Within HSE06, S-for-Ge/Si substitution at the C49-phase TiSi2(010)/Si0.5Ge0.5(001) interface (1.62 × 10¹⁴ atoms per square centimeter) (remark: a nearly equal site gives another shift; a lone dopant may differ; an idealized interface; the same calculation in r2SCAN failed its lab check) is found to have an electron Schottky barrier height of 0.51 eV and a φB,p of 0.42 eV. MgF2 (100) (P42/mnm) covered by Tb (0001) (P63/mmc) was studied in r²SCAN+rVV10, where its shortest film–substrate distance equals 2.25 Å and its interface dipole equals -0.57 eV. largely disordered Al3Ru on amorphous Al2O3 with 4.5 O/nm² between them was studied in r²SCAN with HSE06 band edges (remark: a learned potential made the glass; doubtful), where its Schottky barrier Φp equals 4.627 eV. the InP (110)/Mg2La interface was studied in r²SCAN with HSE06 band edges (remark: this method failed its lab check), where its Schottky barrier Φn equals 0.08 eV and its Schottky barrier Φp equals 1.25 eV. Within a dielectric-dependent hybrid+SOC, β-Ga2O3/β-Al0.25Ga1.75O3 on β-Ga2O3(010) (remark: this method failed a lab check: barrier for holes) is found to have a barrier height for holes going from the first layer to the second layer of -0.022 eV. PtCoO2 (01-12) (R-3m) covered by Cr (100) (Im-3m) was studied in r²SCAN+rVV10, where its work of separation W_sep equals 3.31 J m⁻², its shortest film–substrate distance equals 2.06 Å and its contact potential difference V_CPD equals -1.24 eV. Ru (0001) (P63/mmc) on a CdS (111)A (F-43m) substrate was studied in r²SCAN+rVV10 with HSE06 band edges (remark: this method failed a lab check: a barrier's change between two metals on one substrate), where its Schottky barrier Φn equals 0.29 eV and its Schottky barrier Φp equals 1.82 eV. In the lab, Ru on CdS shows a Schottky barrier for electrons of 0.75 eV (n-type, in hydrogen atmosphere). B substituting for Si at the TiN(111)/Si(111) interface (1.95 × 10¹⁴ atoms per square centimeter) was studied in HSE06 (remark: the reference site may not be converged; a lone dopant may differ; an idealized interface; the same calculation in r2SCAN failed its lab check), where its ΔE_seg (bulk Si → interface) equals -2.18 eV.